Calculated properties

Al9 Ga12 Ge2 P19 [P3, No. 143], long dopant–dopant distance / HSE06 / computed widest gap near the Fermi level 1.900 eV / computed gap between filled and empty levels 0.000 eV
B2 C13 Mo10 Zr10 [P-1, No. 2], dopants close together / LDA (remark: doubtful: it includes the strain energy of another functional's geometry) / interaction energy of the pair (negative for attraction) 0.005 eV
Al2 Pd5 Y1 [I4/mmm, No. 139] / r2SCAN / computed band gap 0.00 eV
Mo1 Ni9 Ti2 [P4/mmm, No. 123], neutral antisite Ni on the Ti sublattice (Ni_Ti), 48-atom simulation cell / PBEsol / density of states within about 0.4 eV of the Fermi level 0.965 states/eV per atom